Crystal; Symmetry; Functional; Result
orthorhombic Y-Mg-Ni compound YMg4Ni; Pmma; DFT (r2SCAN); "principal component of the electric field gradient at the yttrium site 4.50 ×10²¹ V/m²; EFG asymmetry parameter η at the Y site 0.15; principal component of the electric field gradient at the nickel site 2.75 ×10²¹ V/m²; EFG asymmetry parameter η at the Ni site 0.81; Ni NQCC (absolute value) 10.8 MHz; max. NQR freq. (Ni) 5.94 MHz"
Ba3VO5; I4/mcm; r2SCAN+U; electron effective mass 6.20 m0